DFT results

[ωB97M-V//ωB97X-D3(BJ)] gaseous W(CO)(PH3), name: carbonyl(phosphine)tungsten (remark: spin-contaminated): W 6s share of the extra electron's orbital in the relaxed anion = 55 %, W 5d share of the extra electron's orbital in the relaxed anion = 14 %, share of the extra electron's orbital in the relaxed anion that lies outside the free atoms' occupied shells = 21 %, root-mean-square radius of the extra electron's orbital in the relaxed anion = 2.3 Å
[ωB97M-V//ωB97X-D3(BJ)] gaseous WCl, name: tungsten monochloride: W 6s share of the extra electron's orbital in the relaxed anion = 81 %, W 5d share of the extra electron's orbital in the relaxed anion = 4 %, share of the extra electron's orbital in the relaxed anion that lies outside the free atoms' occupied shells = 12 %, root-mean-square radius of the extra electron's orbital in the relaxed anion = 2.3 Å